Calculated properties

crystal & space group & case & method & result \\
\hline
Mg2SSe & P3m1 & (11-20) surface, 8.3 Å film & DFT (PBE) & mean distance to the nearest neighbour 2.441 Å; distance between the film's outermost nuclei 6.771 Å; shortest distance between two atoms 2.371 Å \\
RuTiTe (110) & F-43m & 4.3 Å film & WC & electron affinity 3.98 eV \\